{"formula": "A15 Nb3Bi", "case": "O interstitial", "xc": "DFT (r2SCAN)", "remark": "in a cell of 16 atoms", "binding energy for single-O insertion [eV]": 2.73, "V(host + one O atom) − V(host) [Å3]": 10.1}